When a neutral Mg vacancy in Ca5MgGa2 in Fmmm, orthorhombic (pure-element reservoirs, 32-atom supercell) is calculated with LDA (remark: doubtful: it includes the strain energy of another functional's geometry), the E_f is 0.6 eV. When a neutral Ag vacancy (site 2 of 2) in AgS2 in Cc (36-atom cell, S-rich) is calculated with HSE06 (remark: doubtful: it includes the strain energy of another functional's geometry), the E_f is 1.6 eV. When neutral antisite Ti on the Cr sublattice (next to 3 C and 3 N) in Ti4Cr2C3N3 in P3m1, trigonal (pure-element reservoirs, 48-atom supercell) is calculated with MACE-MPA-0 (machine-learned potential), the E_f is -2.1 eV. We ran r2SCAN on a neutral Ca vacancy in BaCa2As2O8 in R-3 (26-atom cell, from the pure elements) and found that its E_f is 11.0 eV. We ran MACE-MPA-0 (machine-learned potential) on neutral interstitial Kr in CsPdO6I in P312, trigonal (pure-element reservoirs, 27-atom supercell) and found that its E_f is 1.7 eV. When a neutral S vacancy (site 1 of 4) in Sn3PtS4Se4 in Pm, monoclinic (pure-element reservoirs, 24-atom supercell) is calculated with HSE06+D3(BJ) (remark: doubtful: it includes the strain energy of another functional's geometry), the E_f is 1.9 eV. We ran r2SCAN on a neutral Mo vacancy (14-fold site) in Mo4Fe3 in Cmmm (42-atom cell, Fe-rich) (remark: doubtful: the cells may be in different spin or electronic states, so their differences needn't come from the stated change) and found that its E_f is 2.9 eV. When neutral interstitial N in LaAl2Si2 in P-3m1, trigonal (pure-element reservoirs, 45-atom supercell) is calculated with PBEsol, the E_f is -0.7 eV. We ran HSE06 on a neutral Cr vacancy in AuInCr4S8 in F-43m, cubic (pure-element reservoirs, 28-atom supercell) (remark: doubtful: it includes the strain energy of another functional's geometry) and found that its E_f is 5.5 eV. When neutral interstitial O in filled skutterudite EuFe4P12 (pure-element reservoirs, 34-atom supercell) is calculated with PBEsol, the E_f is -0.1 eV. When a neutral V-on-Te antisite (next to 3 Mn) in a sheet of VMn3Te8 (36-atom cell, from the pure elements) is calculated with r2SCAN+rVV10 (remark: doubtful: it includes the strain energy of another functional's geometry), the E_f is 2.3 eV. When a neutral Zn vacancy (2-fold site) in Zn3In2Ge3N8 in Cmm2, orthorhombic (pure-element reservoirs, 32-atom supercell) is calculated with HSE06 (remark: doubtful: it includes the strain energy of another functional's geometry), the E_f is 2.6 eV. When neutral antisite Ge on the Sn sublattice (next to 3 Ge and 1 Sn) in SnSiGe2 in Pm, monoclinic (pure-element reservoirs, 32-atom supercell) is calculated with PBEsol, the E_f is -0.1 eV. When a neutral Sr vacancy (site 1 of 2) in Sr2H2BrI in P4mm, tetragonal (pure-element reservoirs, 24-atom supercell) is calculated with r2SCAN, the E_f is 8.3 eV. We ran r2SCAN+D4 on a neutral Ga vacancy (next to 4 As) in Ga4As3Sb in Pmm2, orthorhombic (pure-element reservoirs, 32-atom supercell) (remark: doubtful: it includes the strain energy of another functional's geometry) and found that its E_f is 3.6 eV. We ran r2SCAN on a neutral Cu vacancy in Y2Rh3Cu in R-3m, rhombohedral (pure-element reservoirs, 24-atom supercell) and found that its E_f is 1.9 eV.